DFT results

a free-standing (100) film of 6 cation layers cut from polar orthorhombic (Pca21) ZrO2, polar axis c, 1×2 cell, bare, doped with 1 Ca for Zr and 1 O vacancy per 51 Å² cell, dopants in the second cation layer by r²SCAN on r²SCAN+rVV10 geometries (remark: the same calculation in r2SCAN+rVV10 missed its lab check; the doped film is only metastable with the dopants in the middle; includes a rearrangement of a face with the dopants in the middle) → E(Ca at site) − E(Ca at mid-film), negative if favorable -0.340 eV per Ca